First-principles data

orthorhombic Hf₂ZrPt₃Ni₃Zn₃ (space group Imm2, orthorhombic) was studied in HSE (remark: doubtful: the cell and its end members may not have kept one structure), where its energy of mixing from HfPtNiZn and ZrPtNiZn in the F-43m structure equals 0.096 meV/atom.